Computed values

## gaseous GaCl2(iPr-amd), name: dichloro(N,N'-diisopropylacetamidinato)gallium
ωB97M-V//ωB97X-D3(BJ) results
energy change of the cation on relaxation from the neutral geometry: -0.30 eV